Simulation summary

formula & symmetry & system & functional & remark & result \\
\hline
tetragonal MnSbTi & P4/nmm, No. 129 & - & SevenNet-l3i5 (machine-learned potential) & - & isotropic shear modulus μ (Hill approximation) 25.90 GPa; Hill-averaged Young's modulus 72.78 GPa; elastic constant C$_{11}$ 194.0 GPa; elastic constant C$_{12}$ 93.48 GPa; elastic constant C$_{13}$ 102.7 GPa; elastic constant C$_{33}$ 166.4 GPa \\
monoclinic AgCuSe$_{4}$Y$_{2}$ & C2/m, No. 12 & C2/m site ordering, fraction of unlike pairs = 100% & optB88-vdW & doubtful: it includes the strain energy of another functional's geometry & energy difference ΔE with respect to the Pm ordered configuration 4.062 meV/atom \\
monoclinic CdSe$_{6}$Sn$_{5}$ & C2/m, No. 12 & - & DFT-PBEsol & - & enthalpy of formation -0.44 eV/atom \\
MoRu6Co & Cmm2 & -1.6% uniaxial strain along [010] & DFT-PBEsol & - & density of states within about 0.2 eV of the Fermi energy 0.923 states/eV per atom; energy relative to the unstrained structure 5.873 meV/atom; σ (uniaxial, tension positive) -8.819 GPa \\